Computed values

Compound & Symmetry & Case & Method & Remark & Result \\
\hline
a-InGaZnO$_4$ at a low density of 4.75 g/cm³ & - & O atom (bonded to 2 In and 1 Ga; 2.77 Å from the defect) at interstitial H (charge -1; as a hydroxyl; nearest metals Zn at 2.4 Å, In at 2.6 Å, In at 2.6 Å, In at 2.9 Å and Zn at 3.2 Å) & r2SCAN meta-GGA & not checked against measurements; a learned potential made the glass; it may ionize in a larger cell; metals trap two of the electrons, and in HSE06 such forms are almost never as stable as charge +1; without the cell's charged background, about 0.2 eV higher per unit of positive charge; with the core hole its sign may differ & initial-state O 1s core-level shift (CLS) from the mean O binding energy in the defect-free film 0.12 eV; ΔE$_B$(O 1s, initial state) with respect to the same site in the defect-free cell -0.06 eV \\
HfCl4 adsorbed on bare anatase TiO2(101) & - & coverage 0.86 per nm², intact & r²SCAN+rVV10 & - & shortest Hf-O bond length between adsorbate and surface 2.07 Å; shortest Cl-Ti bond length between adsorbate and surface 2.48 Å; largest adsorption-induced change in Hf-Cl bond length 0.265 Å \\
2D Ga$_2$S$_3$ monolayer of the α-In$_2$Se$_3$ structure type & - & +2% equibiaxial strain, relaxation seeded with a polar structure, top/bottom metal coordination 6/4 & DFT (PBEsol) & not checked against measurements & E$_{VBM}$ − E$_{vac}$ (top side) -6.907 eV; conduction band edge with respect to the vacuum level above the slab -5.340 eV \\
the gas-phase dissociative electron attachment e⁻ + SiMe2(SMe) → SiMe2⁻ + SMe & - & - & CCSD(T)//ωB97X-D3(BJ) & not checked against measurements & reaction threshold energy from thermochemistry at 0 K 2.22 eV \\
gas-phase protolysis Ir(acac)(CO)2 + CH3OH → Ir(CH3O)(CO)2 + Hacac & - & Hacac: acetylacetone (enol), acac: acetylacetonate & r²SCAN-D4//ωB97X-D3(BJ) & the same calculation in ωB97M-V missed its lab check on transition metals' reaction enthalpies & ΔH$_{rxn}$ at 298 K 131.8 kJ/mol \\
gaseous B(vinyl)Cl2 & - & name: dichloro(vinyl)borane & ωB97M-V//ωB97X-D3(BJ) & - & C 2p contribution to the hole orbital after ionisation without geometry relaxation 84 %; Cl 3p contribution to the hole orbital after ionisation without geometry relaxation 12 %; r$_{rms}$ of the orbital vacated on vertical ionisation 1.6 Å \\
the aqueous equilibrium [Fe(CH3N5)(OH)(H2O)4]²⁺ ⇌ [Fe(CH3N5)(OH)2(H2O)3]⁺ + H⁺ & - & ligand, in any protonation state: 5-aminotetrazolate & LC-ωPBE-D3(BJ)/SMD//B3LYP-D4 with no outer waters and a literature proton hydration energy & the same calculation in ωB97M-V/SMD missed its lab check; the method's mean absolute error on like measurements is 4.1 log units & acidity constant pK_a at 25 °C 2.0 \\
Ta & Im-3m & jump of one solute Zr atom into a neighboring Ta vacancy, 2.86 Å jump with fractional vector 0.5, 0.5, 0.5 & RPBE + a wind-force scattering model & the same calculation in r2SCAN missed its lab check; its sign is often wrong in transition metals & wind effective valence times resistivity, K, with the current parallel to the atomic jump (negative sign for a wind force along the electron flow) 88 μΩ cm \\